Relaxed structures from a DFT study of these cases:
- a 2-atom Co cluster on bare C54-TiSi2(001)
- a single Co adatom on bare C54-TiSi2(001)
- a 3-atom Co cluster on bare C54-TiSi2(001)

They can include metastable forms and reference structures, such as a clean host or a free molecule. Learned potentials proposed many of the starting structures, and made any amorphous part.

A slab (CoSi64Ti32, net moment 1.6 μB), relaxed in r2SCAN+rVV10 with the first 48 atoms held:
97
Lattice="12.5473 0 0 -1.763 12.492 0 0 0 25" pbc="T T F"
Si 4.962 0.254 2
Ti 2.242 0.781 2
Si 12.07 1.307 2
Si 9.447 1.816 2
Ti 6.727 2.342 2
Si 4.008 2.869 2
Si 1.384 3.377 2
Ti 11.212 3.904 2
Si 8.493 4.43 2
Si 5.869 4.938 2
Ti 3.15 5.465 2
Si 0.43 5.992 2
Si 10.354 6.5 2
Ti 7.634 7.027 2
Si 4.915 7.553 2
Si 2.292 8.062 2
Ti -0.428 8.588 2
Si 9.4 9.115 2
Si 6.776 9.623 2
Ti 4.057 10.15 2
Si 1.338 10.676 2
Si -1.286 11.184 2
Ti 8.542 11.711 2
Si 5.822 12.238 2
Ti 0 0 4.127
Si 9.828 0.527 4.127
Si 7.204 1.035 4.127
Ti 4.485 1.562 4.127
Si 1.765 2.088 4.127
Si 11.689 2.596 4.127
Ti 8.97 3.123 4.127
Si 6.25 3.65 4.127
Si 3.627 4.158 4.127
Ti 0.907 4.684 4.127
Si 10.735 5.211 4.127
Si 8.111 5.719 4.127
Ti 5.392 6.246 4.127
Si 2.673 6.773 4.127
Si 0.049 7.281 4.127
Ti 9.877 7.807 4.127
Si 7.158 8.334 4.127
Si 4.534 8.842 4.127
Ti 1.814 9.369 4.127
Si -0.905 9.896 4.127
Si 9.019 10.404 4.127
Ti 6.299 10.93 4.127
Si 3.58 11.457 4.127
Si 0.956 11.965 4.127
Si 0.908 1.075 6.245
Ti 2.675 3.131 6.225
Ti 7.179 4.705 6.237
Ti -0.879 6.244 6.244
Si 6.352 7.235 6.245
Ti 3.622 7.775 6.233
Ti 8.069 9.379 6.243
Si 3.541 0.579 6.343
Ti 10.722 1.596 6.338
Si 7.989 2.165 6.334
Si 5.376 2.632 6.26
Si -0.056 3.701 6.266
Si 9.867 4.231 6.271
Si 4.429 5.238 6.278
Si 1.855 5.681 6.276
Si 8.936 6.845 6.287
Si 0.929 8.25 6.261
Si 10.857 8.794 6.274
Si 5.307 9.862 6.256
Ti 0.053 10.91 6.333
Si 9.87 11.43 6.31
Si 7.24 11.943 6.332
Si 2.777 10.345 6.37
Ti 4.512 12.471 6.441
Ti 0.253 2.355 8.343
Co 8.125 10.613 8.311
Si 5.884 10.935 8.324
Si 1.225 0.012 8.399
Si 11.233 0.034 8.446
Ti 8.607 0.855 8.438
Si 10.16 3.129 8.408
Ti 4.78 3.946 8.403
Si 2.085 4.263 8.415
Si -0.482 4.961 8.419
Ti 9.357 5.616 8.386
Si 6.596 5.868 8.435
Si 4.149 6.596 8.438
Ti 1.438 6.899 8.421
Si 11.295 7.549 8.393
Si 8.829 8.302 8.432
Ti 6.025 8.466 8.352
Si 0.731 9.341 8.397
Ti 10.712 10.187 8.419
Ti 2.031 11.656 8.433
Si 5.973 1.744 8.451
Si 3.002 1.922 8.471
Si 7.622 3.584 8.511
Si 3.319 8.984 8.496
Si 4.373 12.238 9.482

A slab (CoSi64Ti32, net moment 1.1 μB), relaxed in r2SCAN+rVV10 with the first 48 atoms held:
97
Lattice="12.5473 0 0 -1.763 12.492 0 0 0 25" pbc="T T F"
Si 4.962 0.254 2
Ti 2.242 0.781 2
Si 12.07 1.307 2
Si 9.447 1.816 2
Ti 6.727 2.342 2
Si 4.008 2.869 2
Si 1.384 3.377 2
Ti 11.212 3.904 2
Si 8.493 4.43 2
Si 5.869 4.938 2
Ti 3.15 5.465 2
Si 0.43 5.992 2
Si 10.354 6.5 2
Ti 7.634 7.027 2
Si 4.915 7.553 2
Si 2.292 8.062 2
Ti -0.428 8.588 2
Si 9.4 9.115 2
Si 6.776 9.623 2
Ti 4.057 10.15 2
Si 1.338 10.676 2
Si -1.286 11.184 2
Ti 8.542 11.711 2
Si 5.822 12.238 2
Ti 0 0 4.127
Si 9.828 0.527 4.127
Si 7.204 1.035 4.127
Ti 4.485 1.562 4.127
Si 1.765 2.088 4.127
Si 11.689 2.596 4.127
Ti 8.97 3.123 4.127
Si 6.25 3.65 4.127
Si 3.627 4.158 4.127
Ti 0.907 4.684 4.127
Si 10.735 5.211 4.127
Si 8.111 5.719 4.127
Ti 5.392 6.246 4.127
Si 2.673 6.773 4.127
Si 0.049 7.281 4.127
Ti 9.877 7.807 4.127
Si 7.158 8.334 4.127
Si 4.534 8.842 4.127
Ti 1.814 9.369 4.127
Si -0.905 9.896 4.127
Si 9.019 10.404 4.127
Ti 6.299 10.93 4.127
Si 3.58 11.457 4.127
Si 0.956 11.965 4.127
Si 5.398 2.612 6.234
Ti 2.668 3.152 6.229
Si 6.32 7.191 6.217
Si 10.84 8.786 6.235
Ti 8.065 9.367 6.224
Si 5.43 9.786 6.207
Si 2.691 10.452 6.232
Si 3.559 0.633 6.318
Si 0.911 1.072 6.253
Si 8.007 2.148 6.331
Si -0.08 3.707 6.271
Si 9.863 4.228 6.27
Ti 7.172 4.68 6.259
Si 4.414 5.227 6.257
Si 1.82 5.699 6.299
Ti -0.873 6.245 6.252
Si 8.953 6.849 6.269
Si 0.858 8.296 6.261
Ti 0.08 10.945 6.314
Si 7.321 11.977 6.296
Ti 10.746 1.599 6.357
Ti 3.595 7.846 6.389
Si 9.929 11.379 6.361
Ti 4.569 12.395 6.454
Si 3.978 9.917 8.246
Co 8.449 10.729 8.186
Ti 9.182 5.602 8.348
Ti 6.177 8.374 8.321
Si 1.419 9.426 8.34
Si 6.256 10.875 8.308
Si 1.35 0.003 8.383
Ti 8.611 0.844 8.433
Si 5.831 1.562 8.384
Ti 0.226 2.352 8.352
Si 10.075 3.142 8.412
Ti 4.794 3.848 8.381
Si 2.117 4.344 8.423
Si 4.145 6.366 8.382
Ti 1.18 6.911 8.421
Si 8.965 8.387 8.449
Ti 11.052 10.026 8.381
Ti 2.217 11.834 8.413
Si 2.934 1.983 8.497
Si 7.513 3.464 8.507
Si -0.654 4.935 8.464
Si 11.481 0.031 8.636
Si 6.527 5.719 8.592
Si 11.147 7.273 8.62
Si 4.614 12.133 9.473

A slab (CoSi64Ti32, net moment 2.2 μB), relaxed in r2SCAN+rVV10 with the first 48 atoms held:
97
Lattice="12.5473 0 0 -1.763 12.492 0 0 0 25" pbc="T T F"
Si 4.962 0.254 2
Ti 2.242 0.781 2
Si 12.07 1.307 2
Si 9.447 1.816 2
Ti 6.727 2.342 2
Si 4.008 2.869 2
Si 1.384 3.377 2
Ti 11.212 3.904 2
Si 8.493 4.43 2
Si 5.869 4.938 2
Ti 3.15 5.465 2
Si 0.43 5.992 2
Si 10.354 6.5 2
Ti 7.634 7.027 2
Si 4.915 7.553 2
Si 2.292 8.062 2
Ti -0.428 8.588 2
Si 9.4 9.115 2
Si 6.776 9.623 2
Ti 4.057 10.15 2
Si 1.338 10.676 2
Si -1.286 11.184 2
Ti 8.542 11.711 2
Si 5.822 12.238 2
Ti 0 0 4.127
Si 9.828 0.527 4.127
Si 7.204 1.035 4.127
Ti 4.485 1.562 4.127
Si 1.765 2.088 4.127
Si 11.689 2.596 4.127
Ti 8.97 3.123 4.127
Si 6.25 3.65 4.127
Si 3.627 4.158 4.127
Ti 0.907 4.684 4.127
Si 10.735 5.211 4.127
Si 8.111 5.719 4.127
Ti 5.392 6.246 4.127
Si 2.673 6.773 4.127
Si 0.049 7.281 4.127
Ti 9.877 7.807 4.127
Si 7.158 8.334 4.127
Si 4.534 8.842 4.127
Ti 1.814 9.369 4.127
Si -0.905 9.896 4.127
Si 9.019 10.404 4.127
Ti 6.299 10.93 4.127
Si 3.58 11.457 4.127
Si 0.956 11.965 4.127
Si 0.908 1.077 6.242
Ti 2.674 3.131 6.221
Ti 7.185 4.703 6.237
Ti 11.665 6.242 6.246
Si 6.356 7.229 6.243
Ti 3.627 7.768 6.234
Ti 8.073 9.376 6.243
Si 3.547 0.58 6.345
Ti 10.719 1.601 6.342
Si 7.989 2.164 6.329
Si 5.376 2.631 6.26
Si -0.055 3.7 6.259
Si 9.866 4.233 6.265
Si 4.428 5.236 6.278
Si 1.862 5.675 6.274
Si 8.937 6.851 6.287
Si 0.937 8.245 6.258
Si 10.86 8.792 6.271
Si 5.308 9.854 6.257
Ti 0.058 10.911 6.332
Si 9.868 11.428 6.316
Si 7.238 11.944 6.327
Si 2.782 10.338 6.374
Ti 4.514 12.468 6.435
Ti 0.252 2.358 8.338
Co 8.147 10.627 8.295
Si 5.899 10.926 8.32
Si 1.235 0.021 8.4
Ti 8.595 0.847 8.426
Si 10.147 3.14 8.4
Ti 4.774 3.937 8.415
Si 2.087 4.264 8.409
Si -0.471 4.949 8.41
Ti 9.348 5.617 8.376
Si 4.155 6.588 8.438
Ti 1.443 6.893 8.427
Si 11.305 7.558 8.393
Si 8.845 8.308 8.437
Ti 6.042 8.454 8.356
Si 0.739 9.334 8.4
Ti 10.734 10.19 8.418
Ti 2.031 11.656 8.435
Si 11.251 0.04 8.454
Si 5.97 1.738 8.453
Si 2.995 1.927 8.476
Si 7.611 3.565 8.511
Si 6.589 5.849 8.45
Si 3.324 8.965 8.508
Si 4.377 12.222 9.465

A slab (CoSi64Ti32), relaxed in RPBE with the first 48 atoms held:
97
Lattice="12.5473 0 0 -1.763 12.492 0 0 0 25" pbc="T T F"
Si 4.962 0.254 2
Ti 2.242 0.781 2
Si 12.07 1.307 2
Si 9.447 1.816 2
Ti 6.727 2.342 2
Si 4.008 2.869 2
Si 1.384 3.377 2
Ti 11.212 3.904 2
Si 8.493 4.43 2
Si 5.869 4.938 2
Ti 3.15 5.465 2
Si 0.43 5.992 2
Si 10.354 6.5 2
Ti 7.634 7.027 2
Si 4.915 7.553 2
Si 2.292 8.062 2
Ti -0.428 8.588 2
Si 9.4 9.115 2
Si 6.776 9.623 2
Ti 4.057 10.15 2
Si 1.338 10.676 2
Si -1.286 11.184 2
Ti 8.542 11.711 2
Si 5.822 12.238 2
Ti 0 0 4.127
Si 9.828 0.527 4.127
Si 7.204 1.035 4.127
Ti 4.485 1.562 4.127
Si 1.765 2.088 4.127
Si 11.689 2.596 4.127
Ti 8.97 3.123 4.127
Si 6.25 3.65 4.127
Si 3.627 4.158 4.127
Ti 0.907 4.684 4.127
Si 10.735 5.211 4.127
Si 8.111 5.719 4.127
Ti 5.392 6.246 4.127
Si 2.673 6.773 4.127
Si 0.049 7.281 4.127
Ti 9.877 7.807 4.127
Si 7.158 8.334 4.127
Si 4.534 8.842 4.127
Ti 1.814 9.369 4.127
Si -0.905 9.896 4.127
Si 9.019 10.404 4.127
Ti 6.299 10.93 4.127
Si 3.58 11.457 4.127
Si 0.956 11.965 4.127
Ti 8.069 9.363 6.25
Si 0.916 1.063 6.294
Si 5.407 2.607 6.275
Ti 2.669 3.149 6.267
Si -0.078 3.705 6.307
Si 9.866 4.217 6.31
Ti 7.171 4.682 6.295
Si 4.414 5.232 6.297
Si 1.82 5.7 6.333
Ti -0.877 6.245 6.289
Si 8.946 6.847 6.306
Si 6.321 7.199 6.252
Si 0.86 8.292 6.295
Si 10.844 8.791 6.272
Si 5.414 9.797 6.252
Si 2.712 10.447 6.276
Ti 0.079 10.944 6.345
Si 7.312 11.989 6.329
Si 3.562 0.626 6.358
Ti 10.749 1.597 6.383
Si 8.005 2.143 6.372
Ti 3.593 7.839 6.404
Si 9.927 11.387 6.409
Ti 4.564 12.407 6.489
Co 8.435 10.726 8.265
Ti 0.237 2.356 8.422
Ti 9.194 5.601 8.419
Ti 6.163 8.38 8.393
Si 1.353 9.435 8.414
Si 3.934 9.866 8.369
Si 6.22 10.887 8.376
Ti 8.633 0.846 8.52
Si 5.795 1.545 8.463
Si 10.09 3.123 8.48
Ti 4.794 3.859 8.454
Si 2.122 4.351 8.484
Si -0.634 4.94 8.532
Si 4.124 6.389 8.451
Ti 1.199 6.914 8.494
Si 8.951 8.386 8.518
Ti 11.067 10.03 8.467
Ti 2.209 11.823 8.495
Si -0.421 12.483 8.461
Si 2.96 1.967 8.561
Si 7.519 3.461 8.577
Si 11.46 0.047 8.736
Si 6.537 5.732 8.652
Si 11.157 7.292 8.68
Si 4.61 12.139 9.624

A slab (Co2Si64Ti32, net moment 0.7 μB), relaxed in r2SCAN+rVV10 with the first 48 atoms held:
98
Lattice="12.5473 0 0 -1.763 12.492 0 0 0 25" pbc="T T F"
Si 4.962 0.254 2
Ti 2.242 0.781 2
Si 12.07 1.307 2
Si 9.447 1.816 2
Ti 6.727 2.342 2
Si 4.008 2.869 2
Si 1.384 3.377 2
Ti 11.212 3.904 2
Si 8.493 4.43 2
Si 5.869 4.938 2
Ti 3.15 5.465 2
Si 0.43 5.992 2
Si 10.354 6.5 2
Ti 7.634 7.027 2
Si 4.915 7.553 2
Si 2.292 8.062 2
Ti -0.428 8.588 2
Si 9.4 9.115 2
Si 6.776 9.623 2
Ti 4.057 10.15 2
Si 1.338 10.676 2
Si -1.286 11.184 2
Ti 8.542 11.711 2
Si 5.822 12.238 2
Ti 0 0 4.127
Si 9.828 0.527 4.127
Si 7.204 1.035 4.127
Ti 4.485 1.562 4.127
Si 1.765 2.088 4.127
Si 11.689 2.596 4.127
Ti 8.97 3.123 4.127
Si 6.25 3.65 4.127
Si 3.627 4.158 4.127
Ti 0.907 4.684 4.127
Si 10.735 5.211 4.127
Si 8.111 5.719 4.127
Ti 5.392 6.246 4.127
Si 2.673 6.773 4.127
Si 0.049 7.281 4.127
Ti 9.877 7.807 4.127
Si 7.158 8.334 4.127
Si 4.534 8.842 4.127
Ti 1.814 9.369 4.127
Si -0.905 9.896 4.127
Si 9.019 10.404 4.127
Ti 6.299 10.93 4.127
Si 3.58 11.457 4.127
Si 0.956 11.965 4.127
Si 5.415 2.584 6.238
Ti 7.206 4.657 6.218
Si 4.476 5.215 6.243
Ti -0.851 6.233 6.246
Si 5.458 9.826 6.229
Si 2.635 10.426 6.244
Si 7.144 12.089 6.205
Si 3.553 0.554 6.267
Si 0.923 1.06 6.276
Ti 10.749 1.558 6.319
Si 8.018 2.126 6.304
Ti 2.7 3.133 6.264
Si -0.043 3.658 6.267
Si 9.933 4.12 6.274
Si 1.836 5.726 6.253
Si 8.973 6.76 6.297
Si 6.384 7.179 6.263
Ti 3.644 7.817 6.327
Si 0.93 8.314 6.276
Si 10.795 8.814 6.294
Ti 0.014 10.937 6.347
Si 9.91 11.443 6.252
Ti 8.087 9.381 6.414
Ti 4.512 12.432 6.42
Co 8.463 11.691 7.926
Si 3.897 9.916 8.185
Si 2.248 4.54 8.335
Si 4.121 6.351 8.338
Si 5.74 1.53 8.397
Si 3.175 1.749 8.369
Ti 0.602 2.466 8.417
Ti 4.857 3.887 8.358
Si -0.386 4.935 8.381
Ti 9.44 5.389 8.398
Si 6.712 5.827 8.447
Ti 1.329 6.965 8.414
Si 11.32 7.568 8.388
Ti 5.92 8.396 8.37
Si 0.821 9.48 8.363
Ti 10.459 10.205 8.412
Si 6.351 10.911 8.352
Ti 2.198 11.759 8.427
Si -0.533 12.452 8.405
Ti 8.527 0.972 8.481
Si 10.448 2.957 8.454
Si 7.509 3.509 8.461
Si 8.863 7.831 8.527
Si 11.334 0.787 8.915
Co 8.044 9.71 9.131
Si 4.585 12.08 9.438

A slab (Co2Si64Ti32, net moment 1.1 μB), relaxed in RPBE with the first 48 atoms held:
98
Lattice="12.5473 0 0 -1.763 12.492 0 0 0 25" pbc="T T F"
Si 4.962 0.254 2
Ti 2.242 0.781 2
Si 12.07 1.307 2
Si 9.447 1.816 2
Ti 6.727 2.342 2
Si 4.008 2.869 2
Si 1.384 3.377 2
Ti 11.212 3.904 2
Si 8.493 4.43 2
Si 5.869 4.938 2
Ti 3.15 5.465 2
Si 0.43 5.992 2
Si 10.354 6.5 2
Ti 7.634 7.027 2
Si 4.915 7.553 2
Si 2.292 8.062 2
Ti -0.428 8.588 2
Si 9.4 9.115 2
Si 6.776 9.623 2
Ti 4.057 10.15 2
Si 1.338 10.676 2
Si -1.286 11.184 2
Ti 8.542 11.711 2
Si 5.822 12.238 2
Ti 0 0 4.127
Si 9.828 0.527 4.127
Si 7.204 1.035 4.127
Ti 4.485 1.562 4.127
Si 1.765 2.088 4.127
Si 11.689 2.596 4.127
Ti 8.97 3.123 4.127
Si 6.25 3.65 4.127
Si 3.627 4.158 4.127
Ti 0.907 4.684 4.127
Si 10.735 5.211 4.127
Si 8.111 5.719 4.127
Ti 5.392 6.246 4.127
Si 2.673 6.773 4.127
Si 0.049 7.281 4.127
Ti 9.877 7.807 4.127
Si 7.158 8.334 4.127
Si 4.534 8.842 4.127
Ti 1.814 9.369 4.127
Si -0.905 9.896 4.127
Si 9.019 10.404 4.127
Ti 6.299 10.93 4.127
Si 3.58 11.457 4.127
Si 0.956 11.965 4.127
Si 7.142 12.094 6.221
Si 3.559 0.529 6.316
Si 0.929 1.055 6.323
Si 8.019 2.137 6.343
Si 5.412 2.586 6.289
Ti 2.695 3.132 6.297
Si -0.042 3.665 6.307
Si 9.929 4.126 6.304
Ti 7.192 4.674 6.255
Si 4.463 5.21 6.297
Si 1.839 5.718 6.292
Ti -0.871 6.237 6.268
Si 8.946 6.785 6.336
Si 6.365 7.234 6.317
Ti 3.626 7.78 6.301
Si 0.893 8.314 6.286
Si 10.797 8.81 6.347
Si 5.333 9.858 6.311
Si 9.912 11.434 6.293
Ti 10.755 1.559 6.359
Ti 8.078 9.385 6.436
Si 2.771 10.382 6.353
Ti 0.022 10.932 6.36
Ti 4.512 12.455 6.439
Co 8.429 11.662 7.993
Si 6.232 10.915 8.337
Si 3.171 1.747 8.434
Si 2.251 4.543 8.417
Si -0.394 4.978 8.444
Si 4.048 6.396 8.433
Si 0.624 9.463 8.423
Si 5.761 1.523 8.484
Ti 0.578 2.473 8.497
Si 10.376 2.946 8.512
Si 7.568 3.505 8.51
Ti 4.885 3.908 8.453
Ti 9.462 5.407 8.476
Si 6.772 5.881 8.486
Ti 1.383 7.018 8.474
Si 11.283 7.492 8.487
Ti 5.803 8.397 8.518
Si 3.211 9.186 8.488
Ti 10.429 10.203 8.508
Ti 2.167 11.685 8.507
Si -0.542 12.424 8.491
Ti 8.507 0.958 8.558
Si 8.763 7.836 8.602
Si 11.315 0.774 9.02
Co 7.921 9.708 9.246
Si 4.54 12.026 9.537

A slab (Co3Si64Ti32, net moment 1.9 μB), relaxed in r2SCAN+rVV10 with the first 48 atoms held:
99
Lattice="12.5473 0 0 -1.763 12.492 0 0 0 25" pbc="T T F"
Si 4.962 0.254 2
Ti 2.242 0.781 2
Si 12.07 1.307 2
Si 9.447 1.816 2
Ti 6.727 2.342 2
Si 4.008 2.869 2
Si 1.384 3.377 2
Ti 11.212 3.904 2
Si 8.493 4.43 2
Si 5.869 4.938 2
Ti 3.15 5.465 2
Si 0.43 5.992 2
Si 10.354 6.5 2
Ti 7.634 7.027 2
Si 4.915 7.553 2
Si 2.292 8.062 2
Ti -0.428 8.588 2
Si 9.4 9.115 2
Si 6.776 9.623 2
Ti 4.057 10.15 2
Si 1.338 10.676 2
Si -1.286 11.184 2
Ti 8.542 11.711 2
Si 5.822 12.238 2
Ti 0 0 4.127
Si 9.828 0.527 4.127
Si 7.204 1.035 4.127
Ti 4.485 1.562 4.127
Si 1.765 2.088 4.127
Si 11.689 2.596 4.127
Ti 8.97 3.123 4.127
Si 6.25 3.65 4.127
Si 3.627 4.158 4.127
Ti 0.907 4.684 4.127
Si 10.735 5.211 4.127
Si 8.111 5.719 4.127
Ti 5.392 6.246 4.127
Si 2.673 6.773 4.127
Si 0.049 7.281 4.127
Ti 9.877 7.807 4.127
Si 7.158 8.334 4.127
Si 4.534 8.842 4.127
Ti 1.814 9.369 4.127
Si -0.905 9.896 4.127
Si 9.019 10.404 4.127
Ti 6.299 10.93 4.127
Si 3.58 11.457 4.127
Si 0.956 11.965 4.127
Si 0.048 3.587 6.23
Si 9.836 4.174 6.234
Si 4.593 5.162 6.237
Si 1.704 5.938 6.202
Si 2.737 10.4 6.233
Ti 0.007 10.949 6.217
Ti 4.528 12.458 6.249
Si 3.541 0.561 6.28
Si 0.957 1.017 6.301
Ti 10.788 1.557 6.323
Si 8.071 2.04 6.27
Si 5.433 2.537 6.265
Ti 7.193 4.66 6.329
Si 8.952 6.769 6.278
Si 6.305 7.29 6.285
Si 0.831 8.414 6.305
Si 10.802 8.827 6.269
Ti 8.093 9.365 6.276
Si 5.37 9.882 6.271
Si 9.841 11.478 6.271
Si 7.258 11.956 6.253
Ti 2.699 3.133 6.403
Ti 11.65 6.24 6.377
Ti 3.593 7.795 6.362
Co 11.215 3.926 7.932
Co 1.007 4.772 7.966
Si 3.182 5.5 8.151
Si 5.793 1.307 8.347
Si 11.21 0.141 8.45
Ti 8.406 0.651 8.425
Si 7.776 3.149 8.383
Ti 5.151 3.852 8.417
Ti 9.307 5.394 8.427
Si 6.511 6.15 8.39
Si 8.487 7.943 8.383
Ti 5.914 8.654 8.441
Si 3.072 9.324 8.373
Si 0.427 9.812 8.436
Ti 10.301 10.149 8.39
Si 7.626 10.754 8.351
Si 4.948 11.102 8.355
Ti 2.294 11.713 8.363
Si -0.391 12.169 8.424
Si 3.225 1.569 8.521
Ti 0.438 2.264 8.48
Ti 1.308 7.267 8.521
Si 10.969 7.665 8.458
Si 10.223 2.277 8.92
Co 2.615 3.534 9.09
Si -0.657 5.66 9.181
Si 3.863 7.399 9.351

A slab (Co3Si64Ti32, net moment 1.6 μB), relaxed in RPBE with the first 48 atoms held:
99
Lattice="12.5473 0 0 -1.763 12.492 0 0 0 25" pbc="T T F"
Si 4.962 0.254 2
Ti 2.242 0.781 2
Si 12.07 1.307 2
Si 9.447 1.816 2
Ti 6.727 2.342 2
Si 4.008 2.869 2
Si 1.384 3.377 2
Ti 11.212 3.904 2
Si 8.493 4.43 2
Si 5.869 4.938 2
Ti 3.15 5.465 2
Si 0.43 5.992 2
Si 10.354 6.5 2
Ti 7.634 7.027 2
Si 4.915 7.553 2
Si 2.292 8.062 2
Ti -0.428 8.588 2
Si 9.4 9.115 2
Si 6.776 9.623 2
Ti 4.057 10.15 2
Si 1.338 10.676 2
Si -1.286 11.184 2
Ti 8.542 11.711 2
Si 5.822 12.238 2
Ti 0 0 4.127
Si 9.828 0.527 4.127
Si 7.204 1.035 4.127
Ti 4.485 1.562 4.127
Si 1.765 2.088 4.127
Si 11.689 2.596 4.127
Ti 8.97 3.123 4.127
Si 6.25 3.65 4.127
Si 3.627 4.158 4.127
Ti 0.907 4.684 4.127
Si 10.735 5.211 4.127
Si 8.111 5.719 4.127
Ti 5.392 6.246 4.127
Si 2.673 6.773 4.127
Si 0.049 7.281 4.127
Ti 9.877 7.807 4.127
Si 7.158 8.334 4.127
Si 4.534 8.842 4.127
Ti 1.814 9.369 4.127
Si -0.905 9.896 4.127
Si 9.019 10.404 4.127
Ti 6.299 10.93 4.127
Si 3.58 11.457 4.127
Si 0.956 11.965 4.127
Si 1.724 5.89 6.248
Si 3.542 0.559 6.318
Si 0.956 1.021 6.337
Si 8.068 2.035 6.314
Si 5.441 2.519 6.313
Si 0.062 3.604 6.272
Si 9.822 4.183 6.275
Si 4.585 5.162 6.275
Si 8.938 6.783 6.331
Si 6.315 7.296 6.323
Si 0.848 8.397 6.342
Si 10.805 8.829 6.3
Ti 8.092 9.367 6.292
Si 5.367 9.892 6.321
Si 2.741 10.396 6.269
Ti 0.013 10.947 6.252
Si 9.844 11.482 6.304
Si 7.262 11.95 6.301
Ti 4.53 12.456 6.264
Ti 10.787 1.57 6.366
Ti 2.705 3.141 6.437
Ti 7.187 4.663 6.361
Ti 11.656 6.236 6.419
Ti 3.6 7.783 6.4
Co 11.212 3.937 8.004
Co 1.022 4.765 8.09
Si 3.214 5.507 8.248
Si 5.811 1.238 8.435
Si 3.095 9.311 8.438
Si 7.662 10.707 8.429
Si 4.917 11.154 8.441
Ti 2.271 11.7 8.44
Si 11.228 0.15 8.507
Ti 8.421 0.635 8.51
Si 7.786 3.157 8.457
Ti 5.139 3.825 8.496
Ti 9.281 5.408 8.51
Si 6.43 6.146 8.453
Si 11.014 7.694 8.517
Si 8.499 8.009 8.467
Ti 5.915 8.675 8.521
Si 0.42 9.78 8.488
Ti 10.314 10.16 8.462
Si -0.399 12.175 8.486
Si 3.236 1.577 8.594
Ti 0.467 2.272 8.554
Ti 1.329 7.259 8.599
Si 10.224 2.285 9.043
Co 2.678 3.543 9.261
Si -0.671 5.67 9.315
Si 3.885 7.404 9.507
